With PBEsol, we obtain for NaHf2Cl6 in P-31m a mean atomic volume of 23.9 Å³ per atom. Calculations on VMo₅ZrN₇ in R3m, #160 with MACE-MPA-0 (machine-learned potential) yield a formation energy of -0.44 eV per atom. With r2SCAN, we obtain for C₈H₇ClO₂Ru in P1̄, #2 (under biaxial strain of +2% in the (001) plane) a CBM effective mass of 3.14 m_0. With r2SCAN, we obtain for columbium carbide in P6̄m2, #187 an average DOS within approximately ±0.2 eV of the Fermi level of 0.791 states/eV per atom, an average vF of 3.701 10⁵ m/s, a GH of 96.59 GPa, a polycrystalline Young's modulus (Hill) of 259.8 GPa, a single-crystal elastic constant C11 of 474.4 GPa and a single-crystal elastic constant C12 of 165.9 GPa. In experiments on NbC (Fm-3m), the shear modulus is 182 GPa and the Young's modulus is 580 GPa. With r2SCAN, we obtain for HfTiPt₉In in I4/mmm, #139 (under an applied pressure of 8 GPa) a mean atomic volume of 15.3 Å³ per atom. Calculations on CdAl₂C in P6₃/mmc, #194 with MACE-MPA-0 (machine-learned potential) yield a formation energy of 0.03 eV per atom. With LDA, we obtain for C₅H₁₂N₂S in P2₁/c, #14 an orientationally averaged effective hole mass (harmonic average) of 3.165 m_0. Calculations on In₄BPSb₄ in R3m, #160 with r2SCAN yield a crystallographic density Dx of 5.357 g cm⁻³, a mean nearest-neighbour (NN) spacing of 2.623 Å, a length of lattice vector a of 4.424 Å, a lattice parameter c of 54.20 Å and a mean B-site bond distance (CN = 4) of 2.514 Å.